Task: estimate the DFT-r2SCAN result for the zirconium aluminum carbide ZrAl₄C₄ (P3̄m1).
Answer: absorption cross section per unit volume of a small sphere in water from 400 to 700 nm 10 μm²/μm³ and absorption cross section per unit volume of a small sphere in water from 700 to 1350 nm 4.2 μm²/μm³

Q: What does DFT-r2SCAN give for the calcium rhodium selenide CaRh₆Se₈ (R3̄)?
A: The absorption cross section per unit volume of a small sphere in water from 400 to 700 nm is 17 μm²/μm³ and the absorption cross section per unit volume of a small sphere in water from 700 to 1350 nm is 5.3 μm²/μm³.

Task: estimate the r2SCAN+rVV10 result for the iron indium oxide FeInO (P4/mmm).
Answer: absorption cross section per unit volume of a small sphere in water from 400 to 700 nm 26 μm²/μm³ and absorption cross section per unit volume of a small sphere in water from 700 to 1350 nm 3.1 μm²/μm³

Task: estimate the DFT-r2SCAN result for NbV2Al (P4/mmm).
Answer: absorption cross section per unit volume of a small sphere in water from 400 to 700 nm 9.7 μm²/μm³ and absorption cross section per unit volume of a small sphere in water from 700 to 1350 nm 3.2 μm²/μm³

Task: estimate the DFT-r2SCAN result for the strontium nickel palladium silicide SrNiPdSi₂ (I4̄m2).
Answer: absorption cross section per unit volume of a small sphere in water from 400 to 700 nm 26 μm²/μm³ and absorption cross section per unit volume of a small sphere in water from 700 to 1350 nm 7.9 μm²/μm³

Q: What does DFT-r2SCAN give for CaHfAu2 (P4/mmm)?
A: The absorption cross section per unit volume of a small sphere in water from 400 to 700 nm is 24 μm²/μm³ and the absorption cross section per unit volume of a small sphere in water from 700 to 1350 nm is 8.4 μm²/μm³.

Q: What does DFT-r2SCAN give for intermetallic Sc₃NbRh₄ (P4/mmm)?
A: The absorption cross section per unit volume of a small sphere in water from 400 to 700 nm is 18 μm²/μm³ and the absorption cross section per unit volume of a small sphere in water from 700 to 1350 nm is 5.0 μm²/μm³.

Q: What does DFT-r2SCAN give for intermetallic Li₃CaZn₈ (P3m1)?
A: The absorption cross section per unit volume of a small sphere in water from 400 to 700 nm is 14 μm²/μm³ and the absorption cross section per unit volume of a small sphere in water from 700 to 1350 nm is 3.4 μm²/μm³.

Task: estimate the DFT-r2SCAN result for intermetallic Nb₃VMn₂ (P4/mmm).
Answer: absorption cross section per unit volume of a small sphere in water from 400 to 700 nm 9.0 μm²/μm³ and absorption cross section per unit volume of a small sphere in water from 700 to 1350 nm 3.7 μm²/μm³

Task: estimate the DFT-r2SCAN result for Ce2PbH2 (I4/mmm).
Answer: absorption cross section per unit volume of a small sphere in water from 400 to 700 nm 15 μm²/μm³ and absorption cross section per unit volume of a small sphere in water from 700 to 1350 nm 5.0 μm²/μm³

Q: What does DFT-r2SCAN give for intermetallic CaAg₄ZnGa₂ (R3̄m)?
A: The absorption cross section per unit volume of a small sphere in water from 400 to 700 nm is 20 μm²/μm³ and the absorption cross section per unit volume of a small sphere in water from 700 to 1350 nm is 2.9 μm²/μm³.

Task: estimate the DFT-r2SCAN result for intermetallic Ca₂Pd₄CuGa₃ (P4̄m2).
Answer: absorption cross section per unit volume of a small sphere in water from 400 to 700 nm 27 μm²/μm³ and absorption cross section per unit volume of a small sphere in water from 700 to 1350 nm 4.2 μm²/μm³

Q: What does DFT-r2SCAN give for intermetallic LaRhPdAu (Pmmm)?
A: The absorption cross section per unit volume of a small sphere in water from 400 to 700 nm is 9.4 μm²/μm³ and the absorption cross section per unit volume of a small sphere in water from 700 to 1350 nm is 4.6 μm²/μm³.

Q: What does DFT-r2SCAN give for the yttrium rhodium silicide Y₃Rh₂Si₃ (Cmcm)?
A: The absorption cross section per unit volume of a small sphere in water from 400 to 700 nm is 15 μm²/μm³ and the absorption cross section per unit volume of a small sphere in water from 700 to 1350 nm is 5.9 μm²/μm³.

Task: estimate the DFT-r2SCAN result for the strontium nickel germanide Sr₂Ni₃Ge₂ (Pmma).
Answer: absorption cross section per unit volume of a small sphere in water from 400 to 700 nm 26 μm²/μm³ and absorption cross section per unit volume of a small sphere in water from 700 to 1350 nm 5.7 μm²/μm³

Q: What does DFT-r2SCAN give for Sc6P2Se3S (C2/m)?
A: The absorption cross section per unit volume of a small sphere in water from 400 to 700 nm is 16 μm²/μm³ and the absorption cross section per unit volume of a small sphere in water from 700 to 1350 nm is 18 μm²/μm³.

Q: What does DFT-r2SCAN give for intermetallic TaAl₁₀ (Fd3̄m)?
A: The absorption cross section per unit volume of a small sphere in water from 400 to 700 nm is 9.2 μm²/μm³ and the absorption cross section per unit volume of a small sphere in water from 700 to 1350 nm is 2.7 μm²/μm³.

Q: What does r2SCAN+rVV10 give for the strontium tin telluride SrSn₂Te₄ (Cmcm)?
A: The absorption cross section per unit volume of a small sphere in water from 400 to 700 nm is 11 μm²/μm³ and the absorption cross section per unit volume of a small sphere in water from 700 to 1350 nm is 3.7 μm²/μm³.

Q: What does DFT-r2SCAN give for ordered RuGa₀.₂Al₀.₈ (P4/mmm)?
A: The absorption cross section per unit volume of a small sphere in water from 400 to 700 nm is 27 μm²/μm³ and the absorption cross section per unit volume of a small sphere in water from 700 to 1350 nm is 2.4 μm²/μm³.

Q: What does DFT-r2SCAN give for LuIrGe (Pnma)?
A: The absorption cross section per unit volume of a small sphere in water from 400 to 700 nm is 12 μm²/μm³ and the absorption cross section per unit volume of a small sphere in water from 700 to 1350 nm is 5.0 μm²/μm³.

Task: estimate the DFT-r2SCAN result for intermetallic IrPtZnAl (P4mm).
Answer: absorption cross section per unit volume of a small sphere in water from 400 to 700 nm 20 μm²/μm³ and absorption cross section per unit volume of a small sphere in water from 700 to 1350 nm 5.5 μm²/μm³

Task: estimate the DFT-r2SCAN result for intermetallic VFeCu (Cmcm).
Answer: absorption cross section per unit volume of a small sphere in water from 400 to 700 nm 12 μm²/μm³ and absorption cross section per unit volume of a small sphere in water from 700 to 1350 nm 5.1 μm²/μm³

Q: What does DFT-r2SCAN give for the nickel gallium germanide Ni₆GaGe (Fm3̄m)?
A: The absorption cross section per unit volume of a small sphere in water from 400 to 700 nm is 17 μm²/μm³ and the absorption cross section per unit volume of a small sphere in water from 700 to 1350 nm is 2.6 μm²/μm³.

Q: What does DFT-r2SCAN give for intermetallic MgNi₃Zn₄ (P4/mmm)?
A: The absorption cross section per unit volume of a small sphere in water from 400 to 700 nm is 19 μm²/μm³ and the absorption cross section per unit volume of a small sphere in water from 700 to 1350 nm is 5.5 μm²/μm³.

Task: estimate the DFT-r2SCAN result for Ti6IrZn (Pm-3).
Answer: absorption cross section per unit volume of a small sphere in water from 400 to 700 nm 16 μm²/μm³ and absorption cross section per unit volume of a small sphere in water from 700 to 1350 nm 3.7 μm²/μm³

Task: estimate the r2SCAN+rVV10 result for the tantalum niobium sulfide Ta₂NbS₆ (C2/m).
Answer: absorption cross section per unit volume of a small sphere in water from 400 to 700 nm 24 μm²/μm³ and absorption cross section per unit volume of a small sphere in water from 700 to 1350 nm 4.7 μm²/μm³

Q: What does DFT-r2SCAN give for intermetallic Pd₃Zn (Pm3̄m)?
A: The absorption cross section per unit volume of a small sphere in water from 400 to 700 nm is 18 μm²/μm³ and the absorption cross section per unit volume of a small sphere in water from 700 to 1350 nm is 4.8 μm²/μm³.

Q: What does DFT-r2SCAN give for WPt9Ga2 (P4/mmm)?
A: The absorption cross section per unit volume of a small sphere in water from 400 to 700 nm is 8.2 μm²/μm³ and the absorption cross section per unit volume of a small sphere in water from 700 to 1350 nm is 2.7 μm²/μm³.

Task: estimate the DFT-r2SCAN result for Sr4Ag2In (R-3m).
Answer: absorption cross section per unit volume of a small sphere in water from 400 to 700 nm 44 μm²/μm³ and absorption cross section per unit volume of a small sphere in water from 700 to 1350 nm 5.5 μm²/μm³

Q: What does DFT-r2SCAN give for the scandium zirconium antimonide ScZr₃Sb₂ (I4mm)?
A: The absorption cross section per unit volume of a small sphere in water from 400 to 700 nm is 18 μm²/μm³ and the absorption cross section per unit volume of a small sphere in water from 700 to 1350 nm is 5.6 μm²/μm³.

Q: What does DFT-r2SCAN give for the gadolinium iron boride GdFe₄B (P6/mmm)?
A: The absorption cross section per unit volume of a small sphere in water from 400 to 700 nm is 14 μm²/μm³ and the absorption cross section per unit volume of a small sphere in water from 700 to 1350 nm is 4.7 μm²/μm³.

Task: estimate the DFT-r2SCAN result for ordered TaW₀.₅Mo₁.₅ (Cmmm).
Answer: absorption cross section per unit volume of a small sphere in water from 400 to 700 nm 12 μm²/μm³ and absorption cross section per unit volume of a small sphere in water from 700 to 1350 nm 4.2 μm²/μm³